Computed values

Formula, Symmetry, Theory, Remark, Result
La3Zn4Si2, "C2/m, no. 12", r²SCAN, -, worst-axis ρ0λ 40.4 ×10⁻¹⁶ Ω m²
Sr6IrIn2, "P21/c, no. 14", r²SCAN, -, volume magnetization μ0M 0.030 T; P(EF) -75 %
LaCoRuGa2, "I-4m2, no. 119", r²SCAN, -, C_abs/V of a small sphere in water (400–700 nm) 17 μm²/μm³; C_abs/V of a small sphere in water (700–1350 nm) 5.0 μm²/μm³
Y2Co2Sn2C, C2/m, r²SCAN, "metallic, and in good metals electrons carry most of the heat", Pugh ratio (K/G) 2.61; compressional wave velocity 4.77 km s⁻¹; speed of sound (transverse waves) 2.40 km s⁻¹; average elastic wave velocity vm 2.69 km s⁻¹; Debye temperature θD 303 K; amorphous limit of the lattice thermal conductivity 0.76 W m⁻¹ K⁻¹